amorphous InGaZnO4 of low density (4.75 g/cm³), O atom (bonded to 2 In and 1 Ga; to 3 In and 1 Ga without the defect; 3.37 Å from the defect) at an O vacancy (charge 0; the missing O was bonded to 2 In, 1 Ga and 1 Zn; nearest metals Zn at 1.8 Å, Ga at 1.9 Å, In at 2.6 Å, In at 2.6 Å and Ga at 3.3 Å)
functional: LAK on r2SCAN geometries
remark: such values missed their lab check; a learned potential made the glass
quadrupole coupling C_Q of ¹⁷O: 1.94 MHz